1. Zr₆HfMg (P4/mmm): DFT (r2SCAN) Vzz at the Mg nucleus 0.67 ×10²¹ V/m², electric field gradient asymmetry η at the magnesium nucleus 0.00, Mg quadrupolar coupling constant CQ (absolute value) 3.23 MHz, highest-frequency Mg NQR line 0.968 MHz, Vzz at the Hf nucleus -9.30 ×10²¹ V/m², electric field gradient asymmetry η at the hafnium nucleus 0.00